Computed values

With PBEsol, we obtain for the Ni adatom on Al/Ni-terminated D513 Ni2Al3(01-11) (bulk-terminated, minimum-surface-energy termination) (remark: not checked against measurements; a lower form of the defect may exist; this ideal face wouldn't be stable in equilibrium) an effective formation energy (against the bulk, stoichiometric crystal at 300 °C) of 1.38 eV.